DFT results

1. Ti9Mo2Re6Cd2 (space group I4/mmm): r2SCAN+rVV10 magnetic moment 0.0 Bohr magnetons per atom
2. CsAlS2 (space group C2/c): r2SCAN+rVV10 magnetic moment 0.0 Bohr magnetons per atom
3. PdS6Cl2 (space group P21/c): vdW-DF3-opt2 magnetic moment 0.0 Bohr magnetons per atom
4. Sr3CrN4 (space group Pbca): DFT (r2SCAN) magnetic moment 0.0 Bohr magnetons per atom
5. SnO2 (space group P-3m1): rev-vdW-DF2 magnetic moment 0.0 Bohr magnetons per atom
6. ZrPt5GaAl (space group I4mm): DFT (r2SCAN) magnetic moment 0.0 Bohr magnetons per atom
7. Ag3TaSe4 (space group P-43m): r2SCAN+rVV10 magnetic moment 0.0 Bohr magnetons per atom
8. La3WO6Cl3 (space group P63/m): DFT (r2SCAN) magnetic moment 0.0 Bohr magnetons per atom
9. YHf2W6 (space group P-3m1): DFT (PBE) magnetic moment 0.0 Bohr magnetons per atom
10. HfMoTc2 (space group Fm-3m): r2SCAN+rVV10 magnetic moment 0.0 Bohr magnetons per atom
11. Na2HfO3 (space group C2/m): hybrid DFT (HSE06) magnetic moment 0.0 Bohr magnetons per atom
12. half-Heusler MgNiBi: DFT (r2SCAN) magnetic moment 0.0 Bohr magnetons per atom
13. YF3 (space group P63/m): DFT (r2SCAN) magnetic moment 0.0 Bohr magnetons per atom
14. Cs2PtI6 (space group Fm-3m): r2SCAN+rVV10 magnetic moment 0.0 Bohr magnetons per atom
15. BaC6 (space group P63/mmc): r2SCAN+rVV10 magnetic moment 0.0 Bohr magnetons per atom
16. LiScRu4Sb2 (space group R-3m): DFT (r2SCAN) magnetic moment 0.0 Bohr magnetons per atom
17. CdGeP2 chalcopyrite: r2SCAN+rVV10 magnetic moment 0.0 Bohr magnetons per atom
18. Ba2ZnSb (space group Fm-3m): DFT (r2SCAN) magnetic moment 0.0 Bohr magnetons per atom
19. SrCuScTe3 (space group Cmcm): r2SCAN+rVV10 magnetic moment 0.0 Bohr magnetons per atom
20. LaNiGa (space group Pnma): DFT (r2SCAN) magnetic moment 0.0 Bohr magnetons per atom
21. Sr2Al2O5 (space group Ima2): DFT (r2SCAN) magnetic moment 0.0 Bohr magnetons per atom
22. Y4C2PI (space group R-3m): r2SCAN+rVV10 magnetic moment 0.0 Bohr magnetons per atom
23. PbSnF8 (space group I-4m2): r2SCAN+rVV10 magnetic moment 0.0 Bohr magnetons per atom
24. HfNF (space group P21/m): DFT (r2SCAN) magnetic moment 0.0 Bohr magnetons per atom
25. NbSiSb (space group P4/nmm): r2SCAN+rVV10 magnetic moment 0.0 Bohr magnetons per atom
26. AuCu3-type UIn3: DFT (r2SCAN) magnetic moment 0.0 Bohr magnetons per atom
27. ZnZrSb2O8 (space group P2): DFT (r2SCAN) magnetic moment 0.0 Bohr magnetons per atom
28. CsNi2S2 (space group I4/mmm): DFT (PBE) magnetic moment 0.3 Bohr magnetons per atom
29. Ce4Rh3 (space group I-43d): DFT (PBE) magnetic moment 0.3 Bohr magnetons per atom
30. famatinite (Cu3SbS4): r2SCAN+rVV10 magnetic moment 0.0 Bohr magnetons per atom
31. Bi2CuFeO6 (space group R3): DFT (r2SCAN) magnetic moment 0.3 Bohr magnetons per atom
32. Au2ZrGa (space group Fm-3m): DFT (r2SCAN) magnetic moment 0.0 Bohr magnetons per atom